Computed values

inverse perovskite Ti₃InN (+2.25% uniaxial deformation along [110]) was studied in vdW-DF-cx, where its lowest zone-centre optic mode frequency (negative when imaginary) equals 153.6 cm⁻¹.

Within PET-OMat-S (machine-learned potential), MoP (P-6m2) is found to have a lowest zone-centre optic mode frequency (negative when imaginary) of 371.4 cm⁻¹.

Within MACE-MPA-0 (machine-learned potential), HfNb₅CN₅ (P3m1) is found to have a lowest zone-centre optic mode frequency (negative when imaginary) of -39.70 cm⁻¹.

Within PET-OMat-S (machine-learned potential), Co₃Cu (P-3m1) is found to have a lowest zone-centre optic mode frequency (negative when imaginary) of 50.45 cm⁻¹.

Within MACE-MPA-0+D3(BJ) (machine-learned potential), Sc₂InGaO₆ (R3) is found to have a lowest zone-centre optic mode frequency (negative when imaginary) of 156.5 cm⁻¹.

CsAu₄Se₃ (P4/mmm) was studied in PET-OMAD-S (machine-learned potential), where its lowest zone-centre optic mode frequency (negative when imaginary) equals -61.30 cm⁻¹.

rutile MnF₂ was studied in MACE-MPA-0 (machine-learned potential), where its lowest zone-centre optic mode frequency (negative when imaginary) equals 65.84 cm⁻¹.

WO3 (Pm-3m) (-1.5% biaxial strain in the (001) plane) was studied in DFT (PBE), where its lowest zone-centre optic mode frequency (negative when imaginary) equals -336.4 cm⁻¹.

Within DFT (PBE), PdPtZn₂ (P4/mmm) is found to have a lowest zone-centre optic mode frequency (negative when imaginary) of 101.0 cm⁻¹.

Na6CdBr8 (Fm-3m) was studied in DFT (PBEsol), where its lowest zone-centre optic mode frequency (negative when imaginary) equals 50.32 cm⁻¹, its average ε∞ equals 3.059, its n_avg (long-wavelength limit, mean over directions) equals 1.749 and its signed birefringence (nε − nω) equals 0.000.

ordered AlSe₀.₅S₀.₅ (P-6m2) was studied in PET-MAD-S 1.6+D3(BJ) (machine-learned potential), where its lowest zone-centre optic mode frequency (negative when imaginary) equals 23.75 cm⁻¹.

Within SevenNet-0 (machine-learned potential), CaCd₂ZnO₄ (Pm) is found to have a lowest zone-centre optic mode frequency (negative when imaginary) of 64.65 cm⁻¹.

B2 NiAl ((001) biaxial strain, ε = +1%) was studied in MACE-MPA-0 (machine-learned potential), where its lowest zone-centre optic mode frequency (negative when imaginary) equals 268.6 cm⁻¹.

Within PBE+D3(BJ), β-InSe (P63/mmc) (at 1.5 GPa) is found to have a lowest zone-centre optic mode frequency (negative when imaginary) of 22.50 cm⁻¹.

body-centered tetragonal ZnO was studied in DFT (PBEsol), where its lowest zone-centre optic mode frequency (negative when imaginary) equals 37.84 cm⁻¹.

Within SevenNet-l3i5 (machine-learned potential), Zr₂HfSiO₈ (Cmmm) is found to have a lowest zone-centre optic mode frequency (negative when imaginary) of 94.99 cm⁻¹.